Simulation summary

## C54 Si2Ti in Fddd, uniaxial strain ε = -2.4% along [100]
r2SCAN results
lowest optical phonon at the zone centre (negative if imaginary): 196.3 cm⁻¹

## rhombohedral Cd3GeI8 in R-3m, -0.5% (0001) biaxial strain
HSE06 results
calculated band gap: 2.44 eV